* MgHfAs2 in R3m, #160, Bi atom occupying an As lattice site (site 1 of 2), on 1 of 32 sublattice sites: r²SCAN+D3(BJ) density of states within about 0.4 eV of the Fermi level 0.208 states/eV per atom
* Ba5RhAu2 in Pbam, (010) surface, 13.4 Å film: MS0 (remark: doubtful: it includes the strain energy of another functional's geometry) surface energy 0.21 J/m²
* Ni3Si4 in P-1, #2, neutral Ni vacancy defect (8-fold site), nickel-rich, 35 atoms/cell: HSE06 hybrid DFT (remark: doubtful: it includes the strain energy of another functional's geometry) formation energy 2.43 eV
* TiNi2Si3 (101) in I4/mmm, #139, 3.7 Å thick film: optPBE-vdW density of states within about 0.2 eV of the Fermi level 0.586 states/eV per atom
* Nb2MoSi2 in P4/mbm, Ta substituting for Mo, 1 in 6: AM05 density of states within about 0.4 eV of the Fermi level 0.628 states/eV per atom
* Sr2Ag2Ga in C2/c: HISS density of states within about 0.2 eV of the Fermi level 0.498 states/eV per atom
* SnSi2 in P2/m, #10: r2SCAN meta-GGA lattice constant a 7.129 Å, lattice constant b 4.122 Å, lattice constant c 10.06 Å
* VMnAl2, (110) film, about 12 Å thick, with Si for the outermost Al: DFT (PBEsol) (remark: doubtful) net magnetic moment 0.08 μB per atom
* V2TaMoS8 in Pmm2, As substituting for S (site 4 of 4), 1 in 16: rVV10 density of states within about 0.4 eV of the Fermi level 0.507 states/eV per atom, net spin moment of the cell 0.001 μB, largest spin moment on one atom 0.001 μB
* Y2PdCuAl4 in Amm2, #38, Ga atom occupying an Al lattice site (12-fold site), on 1 of 16 sublattice sites: r2SCAN meta-GGA lattice constant a 6.800 Å, lattice constant b 4.257 Å, lattice constant c 10.20 Å, mean distance from the doped site to its 12 nearest neighbours 2.974 Å, change in volume per atom -0.296 %
* V2MoPd in P4/mmm, #123: r2SCAN meta-GGA formation energy -0.11 eV per atom
* In5AsSb4 in Cm, #8, neutral antisite In on the Sb sublattice (site 2 of 4), supercell size: 30 atoms, reference: pure elements: DFT-LDA (remark: doubtful: it includes the strain energy of another functional's geometry) formation energy 1.30 eV
* carbon (C) in P6/mmm, #191, neutral C vacancy, calculated in a cell of 72 atoms: HSE12s theoretical gap between filled and empty levels 0.000 eV
* Hf4Zr3Ti (110) in Pmn21, #31, 10.6 Å thick film: r2SCAN meta-GGA density of states within about 0.2 eV of the Fermi level 1.279 states/eV per atom
* Ti4W4Co4Ni3Pt in Immm, #71: r2SCAN meta-GGA mean distance from Ni to its 12 nearest neighbours 2.642 Å
* Co7PdNi2 in P3m1, #156: HSE06 hybrid DFT formation energy -0.11 eV per atom
* Ba3In2P4 in C2/m, #12: HSE06 hybrid DFT theoretical band gap 0.93 eV
* tetragonal strontium titanate in I4/mcm, #140, vanadium atom occupying a Sr lattice site, on 1 of 8 sublattice sites: r2SCAN meta-GGA substitution energy 5.20 eV
* FrHPo in Amm2, #38: HSE06 hybrid DFT theoretical band gap 0.00 eV
* RbInP (010) in C2/m, #12, 4.2 Å thick film: optPBE-vdW theoretical band gap 0.33 eV
* La2Pd2Cu in Immm, (100) surface, 4.5 Å film: HSE06 hybrid DFT theoretical band gap 0.00 eV
* MgYAl4 (100) in Immm, #71, 4.5 Å thick film: MS-B86bl work function 4.00 eV
* Sc4Al3N7 in Cm, #8, neutral N vacancy defect (site 5 of 7), calculated in a cell of 42 atoms: HSE06 hybrid DFT theoretical widest gap near the Fermi level 0.779 eV, theoretical gap between filled and empty levels 0.000 eV
* ScGaAlN3 in Cmc21, neutral Sc interstitial, 24-atom cell: DD-r²SCANH theoretical gap between filled and empty levels 1.332 eV, net spin moment of the cell 1 μB, largest spin moment on one atom 0.062 μB